Q: What does PBEsol on HSE06 geometries give for Re on Ga's site in wurtzite GaN [P63mc] (charge +1, spin 1/2, about Cs symmetry, nucleus: Ga with 4 N at 1.93 to 1.98 Å, 3.28 Å from the atom with the most spin, mean of 2 alike) (remark: the isotropic part lacks core polarization)?
A: The isotropic ⁶⁹Ga hyperfine coupling a is 69.1 MHz and the axial ⁶⁹Ga hyperfine coupling b (A∥ = a + 2b) is 3.91 MHz.

Task: estimate the HSE06 result for Si on Ga's site next to a vacancy of P in zinc-blende GaP [F-43m] (charge -1, spin 1/2, about C1 symmetry, nucleus: Ga with 3 P at 2.40 to 2.55 Å and 1 Ga at 2.69 Å, 3.45 Å from the atom with the most spin) (remark: a lower, rearranged state exists; the isotropic part lacks core polarization).
Answer: isotropic ⁶⁹Ga hyperfine coupling a 222 MHz and axial ⁶⁹Ga hyperfine coupling b (A∥ = a + 2b) 6.95 MHz